Within PBE, CrTiN (No. 156) (in the TiWN lattice) (remark: doubtful) is found to have a near-Fermi-level density of states (DOS, window half-width ≈ 0.2 eV) of 0.508 states/eV per atom and an average vF of 3.094 10⁵ m/s.
Ni2SrAs2 (No. 139) was studied in PBEsol, where its near-Fermi-level density of states (DOS, window half-width ≈ 0.2 eV) equals 0.533 states/eV per atom, its unscreened plasma energy averaged over polarisation directions equals 4.566 eV, its ab-plane unscreened plasma frequency equals 4.268 eV, its ħω_p,c equals 5.111 eV, its orientation-averaged ρλ product equals 12.83 10⁻¹⁶ Ω m² and its ρλ figure of merit for basal-plane transport equals 13.87 10⁻¹⁶ Ω m².